Task: estimate the r²SCAN result for Sb substituting for Se (site 7 of 7) in Cd4Zn4Se7Te (P3m1) (14.3% Sb).
Answer: cell parameter a 4.188 Å, lattice constant c 28.48 Å, avg. dopant–NN distance (4 neighbors) 2.701 Å and relative change in volume per atom 2.156 %

Q: What does r2SCAN+D3(BJ) give for a nanosheet of HBiSe2O6 (remark: doubtful)?
A: The electron affinity is 1.94 eV.